DFT results

- triclinic C16H26Cu2N4O12 in P-1: r²SCAN+rVV10 shifted to the HSE06 gap n (λ = 589 nm, E at 25° to b) 1.54, refractive index at 589 nm in a direction 42° from the a axis 1.68, refractive index at 589 nm at 25° to the c axis 1.78
- C10H9BrCuNS in P-1: r²SCAN+rVV10 shifted to the HSE06 gap refractive index at 589 nm in a direction 17° from the a axis 1.69, refractive index at 589 nm at 41° to the c axis 1.97, n (λ = 589 nm, E at 45° to b) 2.18
- monoclinic C6H4Cl2CuN2S in P21/m: r²SCAN+rVV10 shifted to the HSE06 gap refractive index along a* (λ = 589 nm) 1.81, refractive index for 589 nm light polarised parallel to the b-axis 2.14, refractive index at 589 nm for light polarized along c 2.32
- triclinic CuP10 in P-1: r²SCAN+rVV10 shifted to the HSE06 gap refractive index at 589 nm in a direction 13° from the a axis 3.26, n (λ = 589 nm, E at 37° to b) 3.70, refractive index at 589 nm at 54° to the c axis 3.97
- rhombohedral Ca3Cd3PdO8 in R-3m: r²SCAN shifted to the HSE06 gap index of refraction at 589 nm for light polarized perpendicular to the c-axis 2.15, refractive index at 589 nm for light polarized along c 2.10
- SrZnOS in Pnma: r²SCAN shifted to the HSE06 gap index of refraction along a at a wavelength of 589 nm 2.04, refractive index for 589 nm light polarised parallel to the b-axis 2.19, refractive index at 589 nm for light polarized along c 2.06
- orthorhombic Na3H2I in Immm: r²SCAN shifted to the HSE06 gap index of refraction along a at a wavelength of 589 nm 1.81, refractive index for 589 nm light polarised parallel to the b-axis 1.80, refractive index at 589 nm for light polarized along c 1.81
- trigonal TlInGa2Cl8 in P-3: r²SCAN+rVV10 shifted to the HSE06 gap index of refraction at 589 nm for light polarized perpendicular to the c-axis 1.85, refractive index at 589 nm for light polarized along c 1.89
- orthorhombic CsCoNpSe3 in Cmcm: r²SCAN+rVV10 shifted to the HSE06 gap index of refraction along a at a wavelength of 589 nm 2.86, refractive index for 589 nm light polarised parallel to the b-axis 2.50, refractive index at 589 nm for light polarized along c 2.35
- monoclinic Ag2PtCl2F4 in C2/m: r²SCAN shifted to the HSE06 gap refractive index for 589 nm light polarised parallel to the b-axis 2.09, refractive index at 589 nm at 29° to the c axis 2.11, refractive index at 589 nm in a direction 20° from the a axis 2.27
- monoclinic manganese phosphorus trisulfide in P21/c: r²SCAN shifted to the HSE06 gap refractive index for 589 nm light polarised parallel to the b-axis 2.48, refractive index at 589 nm at 44° to the c axis 2.48, refractive index at 589 nm in a direction 19° from the a axis 2.63
- trigonal Rb2Pb2Ge2O7 in P-3m1: r²SCAN shifted to the HSE06 gap index of refraction at 589 nm for light polarized perpendicular to the c-axis 1.94, refractive index at 589 nm for light polarized along c 1.89
- SrCuAtO6 in P312: r²SCAN shifted to the HSE06 gap index of refraction at 589 nm for light polarized perpendicular to the c-axis 2.37, refractive index at 589 nm for light polarized along c 2.09
- monoclinic Ag6Ge2O7 in P21: r²SCAN shifted to the HSE06 gap refractive index at 589 nm at 21° to the c axis 2.41, refractive index for 589 nm light polarised parallel to the b-axis 2.45, refractive index at 589 nm in a direction 21° from the a axis 2.55
- triclinic C14H13F3O5 in P-1: r²SCAN+rVV10 shifted to the HSE06 gap refractive index at 589 nm at 36° to the c axis 1.57, refractive index at 589 nm in a direction 33° from the a axis 1.72, n (λ = 589 nm, E at 9° to b) 1.75
- monoclinic Rb2Tb2PuS6 in C2/m: r²SCAN+rVV10 shifted to the HSE06 gap n (λ = 589 nm, E nearly ⊥ ab) 2.08, refractive index at 589 nm in a direction 32° from the a axis 2.34, n (λ = 589 nm, E at 33° to b) 2.39
- orthorhombic Cs2PdCl2F2 in Cmmm: r²SCAN+rVV10 shifted to the HSE06 gap index of refraction along a at a wavelength of 589 nm 1.85, refractive index for 589 nm light polarised parallel to the b-axis 1.67, refractive index at 589 nm for light polarized along c 1.63
- rhombohedral Ba8P3NBr4 in R-3m: r²SCAN+rVV10 shifted to the HSE06 gap index of refraction at 589 nm for light polarized perpendicular to the c-axis 2.69, refractive index at 589 nm for light polarized along c 2.57
- triclinic Sc7V9O24 in P1: r²SCAN+U shifted to the HSE06 gap refractive index at 589 nm at 40° to the c axis 2.16, refractive index at 589 nm in a direction 51° from the a axis 2.20, n (λ = 589 nm, E at 33° to b) 2.24
- trigonal Cs2Bi2Al2O7 in P-3m1: r²SCAN shifted to the HSE06 gap index of refraction at 589 nm for light polarized perpendicular to the c-axis 1.86, refractive index at 589 nm for light polarized along c 1.81
- tetragonal Sr3CaH4Br4 in P4mm: r²SCAN+rVV10 shifted to the HSE06 gap index of refraction at 589 nm for light polarized perpendicular to the c-axis 1.96, refractive index at 589 nm for light polarized along c 1.97
- KTcBr5 in P-1: r²SCAN+rVV10 shifted to the HSE06 gap n (λ = 589 nm, E at 44° to b) 2.66, refractive index at 589 nm in a direction 39° from the a axis 2.71, refractive index at 589 nm at 51° to the c axis 2.93
- monoclinic BiCrO4Cl in C2/m: r²SCAN shifted to the HSE06 gap refractive index for 589 nm light polarised parallel to the b-axis 2.28, refractive index at 589 nm at 3° to the c axis 2.45, refractive index at 589 nm for light polarized almost perpendicular to the bc plane 2.48
- BiAuOS in P21: r²SCAN shifted to the HSE06 gap refractive index at 589 nm at 38° to the c axis 3.08, refractive index for 589 nm light polarised parallel to the b-axis 3.17, refractive index at 589 nm in a direction 30° from the a axis 3.24